First-principles data

* AsI6KV (P312): r2SCAN+U+rVV10 shifted to the HSE06 gap refractive index at 589 nm (E ⊥ c) 2.63, index of refraction along c at a wavelength of 589 nm 2.45
* Ba6Li2O40P12Pb3 (P-1): r2SCAN shifted to the HSE06 gap RI at 589 nm (vibration direction 31° from b) 1.71, index of refraction at 589 nm for light polarized 37° from the c-axis 1.72, index of refraction at 589 nm along a principal axis tilted 45° from a 1.73
* FrMg4P3 (P4/mmm): r2SCAN+rVV10 shifted to the HSE06 gap refractive index at 589 nm (E ⊥ c) 2.74, index of refraction along c at a wavelength of 589 nm 2.71
* NiPt(NH3)4(C2O4)2·4H2O (I222): r2SCAN+U+rVV10 shifted to the HSE06 gap real part of the refractive index for E ∥ a at 589 nm 1.54, nb(589 nm) 1.59, index of refraction along c at a wavelength of 589 nm 1.72